With PET-OMAD-S (machine-learned potential), we obtain for ordered Ge0.75Si0.25O2 in No. 10 (biaxially strained by +2.4% in the (010) plane) a volume per atom of 9.3 Å^3/atom.
Calculations on SrCaTi2O6 in P4mm (+1.2% biaxial strain in the (001) plane) with MACE-MPA-0 (machine-learned potential) yield a volume per atom of 12.3 Å^3/atom.
With DFT (PBE), we obtain for ordered Sn0.25Ge0.75 in No. 122 a volume per atom of 26.8 Å^3/atom.
With DFT (PBEsol), we obtain for ordered SnS0.5Se0.5 in No. 166 a volume per atom of 24.9 Å^3/atom.